Computed values

formula  space group  case  theory  result
AlGaMg3O6  R3m  +0.5% uniaxial strain along [0001]  DFT-PBE  energy relative to the unstrained structure 0.177 meV per atom; uniaxial stress σ (positive in tension) 1.020 GPa
OsSbSe  P21/c  +2.4% biaxial strain in the (001) plane, other dimensions held  DFT-PBEsol  average distance from each atom to its closest neighbor 2.536 Å; shortest Se–neighbor distance in the first coordination shell 2.473 Å; maximum distance from Se to its first-shell neighbors 2.805 Å